DFT results

Q: What does r²SCAN give for Ga2Rh5NbY2 (No. 127)?
A: The ΔEf is -0.8 eV/atom.

Task: estimate the r²SCAN result for ScBiAg2S4 (No. 10).
Answer: ΔEf -0.8 eV/atom

Q: What does r²SCAN give for TiCu4Ag (F-43m)?
A: The ΔEf is 0.0 eV/atom.

Task: estimate the r²SCAN result for PtIrTiMg (No. 119).
Answer: ΔEf -0.9 eV/atom

Q: What does r²SCAN+U give for Pu3FeBa4O12 (No. 2)?
A: The ΔEf is -3.1 eV/atom.

Task: estimate the r²SCAN result for Ni2IrZn4 (I4/mmm).
Answer: ΔEf -0.2 eV/atom

Q: What does r²SCAN+rVV10 give for PuRb2O2Br4 (No. 12)?
A: The ΔEf is -2.0 eV/atom.

Task: estimate the r²SCAN result for NiBi4S7 (No. 12).
Answer: ΔEf -0.4 eV/atom